We ran DFT (r2SCAN) on CaBaS2 (space group P4/mmm) and found that its energy of formation is -2.3 eV per atom. When Er4C2O (space group R-3m) is calculated with r2SCAN+D4, the energy of formation is -1.4 eV per atom. We ran DFT (r2SCAN) on Ta3OsLu12O28 (space group C2) and found that its energy of formation is -3.5 eV per atom. When NaSc3H14P8O24 (space group P-1) is calculated with DFT (r2SCAN), the energy of formation is -2.0 eV per atom. When rock salt PbTe (spin polarisation off) is calculated with HSEsol, the energy of formation is -0.4 eV per atom. Experiment gives PbTe (NaCl type (B1), Fm-3m) a formation enthalpy of -0.364 eV/atom (298 K). We ran DFT (r2SCAN) on Nb7AuLi24O32 (space group R3m) and found that its energy of formation is -2.5 eV per atom. We ran DFT (r2SCAN) on Y36CrMo5O72 (space group P-1) and found that its energy of formation is -3.5 eV per atom. When Sr3PdGe3 (space group C2/m) is calculated with r2SCAN+rVV10, the energy of formation is -0.7 eV per atom. We ran DFT (r2SCAN) on TiMnB3 (space group Cmcm) and found that its energy of formation is -0.8 eV per atom. When V6CoGe (space group Pm-3) is calculated with DFT (r2SCAN), the energy of formation is -0.2 eV per atom. When Ti5S2 (space group C2/c) is calculated with DFT (r2SCAN), the energy of formation is -1.0 eV per atom. We ran r2SCAN+rVV10 on Bi3SbTe6 (space group R-3m) and found that its energy of formation is -0.2 eV per atom. We ran DFT (r2SCAN) on Al6TaHf (space group P4/mmm) and found that its energy of formation is -0.4 eV per atom. When HfSc2O5 (space group Cmc21) is calculated with DFT (r2SCAN), the energy of formation is -3.8 eV per atom. We ran r2SCAN+rVV10 on TaV2C (space group Cmcm) and found that its energy of formation is -0.5 eV per atom. When NbNaO3 (space group Pna21) is calculated with r2SCANh, the energy of formation is -2.7 eV per atom. Experiment gives NbNaO3 (Pbcm) a formation enthalpy of -1315.9 kJ/mol, or -2.7277 eV/atom (298 K). When Hf3SiN2 (space group P63/mmc) is calculated with DFT (PBEsol), the energy of formation is -1.4 eV per atom. We ran r2SCAN+rVV10 on CdInSbTe (space group R3m) and found that its energy of formation is -0.3 eV per atom. When W4B3 (space group C2/m) is calculated with DFT (r2SCAN), the energy of formation is -0.2 eV per atom. We ran DFT (r2SCAN) on NaIr2O6 (space group P-31m) and found that its energy of formation is -0.9 eV per atom. When HgIr2Tb2 (space group Immm) is calculated with DFT (r2SCAN), the energy of formation is -0.8 eV per atom. When Hg7Zn24SiSe32 (space group Cm) is calculated with HSEsol, the energy of formation is -0.7 eV per atom. We ran DFT (r2SCAN) on AlAuTi (space group P63/mmc) and found that its energy of formation is -0.6 eV per atom. When V2Ho2O7 pyrochlore is calculated with r2SCAN+rVV10, the energy of formation is -3.3 eV per atom.